Computed values

Within Boltzmann transport in two models of scattering (r2SCAN's bands fitted to HSE06's, with spin-orbit coupling), GeTe (space group Pnma) (temperature: 900, bands: hse06, doping: 20) is found to have a two-signed thermopower at 900 K of 287 μV K⁻¹.

rhombohedral molybdenum ditelluride (space group R3m) (temperature: 900, bands: hse06, doping: 21) was studied in Boltzmann transport in two models of scattering (r2SCAN's bands fitted to HSE06's, with spin-orbit coupling), where its two-signed thermopower at 900 K equals -135 μV K⁻¹.